DFT results

Formula & System & Method & Remark & Cluster binding energy per atom vs. separated adatoms on the surface (positive = bound) [eV] & Dissociation energy for loss of one atom as an isolated adatom [eV] \\
\hline
a 2-atom Al cluster on Si(111), with one H on each top Si atom & lowest form found, unreacted with the surface & r2SCAN+rVV10 & this method missed its lab check; the intact adatom is only metastable; rests on an intact structure that is metastable against reacting with the surface & 0.50 & 1.01 \\